Formula & Space group & Case & Method & Result \\
\hline
InGaSb2 & C222 & - & PET-OMat-S (machine-learned potential) & K0 48 GPa \\
trigonal Mo1 S3 Se1 W1 & P3m1 & -1% biaxial strain parallel to (0001) & rev-vdW-DF2 & mh* (harmonic average over directions) 0.861 mₑ; strain energy 3.356 meV per atom; mean in-plane normal stress in the tension-positive convention -2.766 GPa \\